Computed values

- La₃OZr (Pm-3m, #221), (111) surface plane: r2SCAN+rVV10 work function φ 3.4 eV